## HoBiO3 (R3c)
HSE results
remark: 4f levels left out
calculated band gap: 4.28 eV

## YOsSi (Pnma)
r²SCAN results
calculated band gap: 0.00 eV

## CuGa2AsSe2 (I-4m2), temperature: 300
HSE results
lattice thermal conductivity along c at 300 K by the Boltzmann equation in HSE06: 6.28 W/(m K)

## Tm2SnTe (I41/amd)
r²SCAN+rVV10 results
remark: 4f moments left out
net magnetic moment: 0.00 μB/atom

## Co7Al3 (C2/m)
G0W0 from r²SCAN results
lifetime of electrons at 2 eV by G0W0: 3.2 fs
inelastic mean free path of electrons at 2 eV by G0W0: 1.76 nm
inelastic mean free path of electrons at 5 eV by G0W0: 1.0 nm
lifetime of holes at 2 eV by G0W0: 4.6 fs
inelastic mean free path of holes at 2 eV by G0W0: 0.5 nm

## Cu2InAlSeS3 (P1)
MPB, on r²SCAN with the gap of HSE06 results
least pitch of two waveguides at 1310 nm: 1311 nm

## AGGS (P1)
r²SCAN results
volume: 23.0 Å³/atom

## Sr2ScSbO6 (P21/c), (111) surface
r²SCAN+rVV10 results
surface energy: 1.64 J/m2

## ScSb (P63/mmc)
r²SCAN+rVV10 results
bulk modulus: 73 GPa
expt.: ScSb (Fm-3m): bulk modulus = 58 GPa

## HgZnSeS (R3m)
derived from AMSET without the carriers' screening of phonons (r²SCAN's bands fitted to HSE06's, with spin-orbit coupling), and from the phonons' Boltzmann equation (r²SCAN+rVV10) results
peak figure of merit with electrons at 900 K for the lattice scaled from 300 K: 0.62

## ScInS3 (R-3)
HSE results
calculated band gap: 2.49 eV

## BaInGeF (P4/nmm), (100) surface
r²SCAN results
work function: 3.18 eV

## orthorhombic tungsten hexafluoride, (100) surface
r²SCAN+rVV10 results
surface energy: 0.14 J/m2

## InGa2N3 (Cmc21)
Boltzmann equation in r²SCAN results
share of the lattice thermal conductivity that is tunnelling between modes at 300 K by the Boltzmann equation in r2SCAN: 0.00 %
ratio of the best direction's lattice thermal conductivity to the worst's at 300 K by the Boltzmann equation in r2SCAN: 1.10
lattice thermal conductivity in its worst direction at 300 K by the Boltzmann equation in r2SCAN: 62.91 W/(m K)
mean width of the phonons, as a share of their frequency, at 300 K by the Boltzmann equation in r2SCAN: 0.30 %
mean lattice thermal conductivity in r2SCAN at 300 K: 66.4 W/(m K)

## O3-sodium chromite
r²SCAN+U results
volume: 10.2 Å³/atom

## Hf4NbN4 (I4/m)
r²SCAN results
root-mean-square Fermi velocity: 4.80 10⁵ m/s
plasma frequency along a: 4.24 eV
plasma frequency along b: 4.24 eV
plasma frequency along c: 2.77 eV

## lutetia (C2/m), temperature: 300, grain: 20
Boltzmann equation in PET-MAD, on a structure that the potential relaxed and DFT didn't results
mean lattice thermal conductivity in grains of 20 nm at 300 K by the Boltzmann equation in a learned potential: 2.29 W/(m K)

## ZrNbN (P4/nmm), (110) surface
r²SCAN results
work function: 3.70 eV

## Fe4Ni5Zn (Pmmm)
r²SCAN+DMFT at 600 K with a fixed double counting, paramagnetic, with an assumed rate for phonons results
resistivity at 600 K by DMFT: 96 μΩ cm
paramagnet's Seebeck coefficient at 600 K by DMFT: -2 μV/K

## AgZn2InTe4 (I-4)
r²SCAN results
density: 5.76 g/cm³
energy above competing phases: 8 meV/atom
cohesive energy: 2.62 eV/atom

## Sc2Sn5 (Pmmn)
r²SCAN results
formation energy: -0.39 eV/atom

## VSe5 (P-1)
r²SCAN+rVV10 results
formation energy: -0.38 eV/atom

## Cs3AuO (P63/mmc)
Slack's formula on r²SCAN+rVV10's elastic constants results
lattice thermal conductivity at 300 K by Slack's formula: 0.121 W/(m K)

## Li2PdH2 (I4/mmm)
phonons alone in r²SCAN, at 300 K results
mean free path of electrons at 300 K in r2SCAN: 38.5 nm

## Rh2Cu (P-3m1)
r²SCAN results
net magnetic moment: 0.00 μB/atom

## beta-PdZn (P4/mmm)
r²SCAN results
resistivity at 300 K of a square wire 8 nm wide in r2SCAN: 12.1 μΩ cm

## CaGeO3 (C2/c)
r²SCAN results
shear modulus: 41 GPa
Young's modulus: 108 GPa
expt.: CaGeO3 (perovskite, Pnma): shear modulus = 109 GPa (isotropic aggregate)

## La3Mg7Tl4 (C2/m)
r²SCAN results
phonon-limited resistivity at 300 K along the best direction in r2SCAN: 38.80 μΩ cm

## CdSb2 (P-3m1)
r²SCAN+D4 results
volume: 27.8 Å³/atom

## MgAlON (Pca21)
r²SCAN results
lattice thermal conductivity in its best direction at 300 K by the Boltzmann equation in r2SCAN: 76.83 W/(m K)

## AgTaWO6 (Pna21)
HSE results
calculated band gap: 3.96 eV

## Bi3Sb (R3m)
r²SCAN results
remark: only rough, in a semimetal
ratio of the second-greatest to the greatest of the three principal plasma energies: 1